{"formula": "CsRb2Mg2Cl7", "sg": "I4/mmm, no. 139", "xc": "r2SCAN+rVV10", "volume [Å^3/atom]": 27.2}